Q: What does PBE give for GaBP2 (space group R3m)?
A: The m_h* (harmonic average over directions) is 0.262 m0.

Task: estimate the PBE+D3(BJ) result for YTaBr2Cl6 (space group P1) (-0.5% uniaxial deformation along [001]) (remark: doubtful).
Answer: m_h* (harmonic average over directions) 2.395 m0

Task: estimate the GLLB-SC result for Sr2CP2Cl2 (space group C2/m) ((001) biaxial strain, ε = -2%).
Answer: m_h* (harmonic average over directions) 0.982 m0

Task: estimate the LDA result for Sc3Ti2N3O4 (space group I-4m2).
Answer: m_h* (harmonic average over directions) 0.356 m0

Q: What does PBEsol give for GeSn2N4 (space group P2_1/m) (remark: doubtful)?
A: The m_h* (harmonic average over directions) is 4.102 m0.

Task: estimate the r2SCAN+D3(BJ) result for Sn2SiGeO8 (space group Pmmm) (-0.5% uniaxial deformation along [100]).
Answer: m_h* (harmonic average over directions) 1.744 m0

Q: What does vdW-DF-cx give for alpha-Si3N4 (space group P31c) (+2.4% biaxial strain in the (0001) plane)?
A: The m_h* (harmonic average over directions) is 1.264 m0.

Q: What does PW91+SOC give for rock-salt RbBr (space group Fm-3m) (under 4 GPa pressure)?
A: The m_h* (harmonic average over directions) is 1.060 m0.

Q: What does r2SCAN+rVV10 give for HfZr2O6 (space group C2) (-2.4% uniaxial deformation along [100]) (remark: doubtful)?
A: The m_h* (harmonic average over directions) is 2.435 m0.

Task: estimate the PBEsol result for Sc2GaAlO6 (space group R3) (remark: doubtful).
Answer: m_h* (harmonic average over directions) 2.003 m0

Task: estimate the PBE result for InGaZnO4 (space group R3m).
Answer: m_h* (harmonic average over directions) 1.103 m0

Task: estimate the mBJ result for MgSnZn2O4 (space group P-42m) (+0.8% uniaxial deformation along [001]) (remark: doubtful).
Answer: m_h* (harmonic average over directions) 2.006 m0